The V_B–O_N pair in c-BN (charge -1, spin 1/2, about Cs symmetry, nucleus: B with 4 N at 1.47 to 1.59 Å, 3.06 Å from the atom with the most spin, mean of 2 alike) was studied in HSE06 (remark: in a test radical the isotropic part was over 25% off the all-electron value), where its ¹¹B isotropic HFCC equals -3.59 MHz and its axial part b of the boron-11 hyperfine tensor (where A∥ = a + 2b) equals 0.74 MHz.